Computed values

Task: estimate the r²SCAN result for the scandium copper oxide ScCuO3 [Pbcm, no. 57] (on the lattice of YCuO3).
Answer: calculated smallest valence-to-conduction band gap at the same k-point 1.284 eV